Simulation summary

| formula | symmetry | theory | lowest zone-center optical phonon frequency (negative if imaginary) [cm^-1] |
|---|---|---|---|
| zirconium manganese germanide ZrMnGe | P6̄2m | PET-OMat-S (machine-learned potential) | 103.1 |
| CoPt₃GeSi₃ | Pm | MACE-MPA-0 (machine-learned potential) | 51.53 |
| Nb3Te2 | I4/mmm | rev-vdW-DF2 | 52.13 |
| lithium uranate | Cmmm | HSE06 hybrid DFT | -139.1 |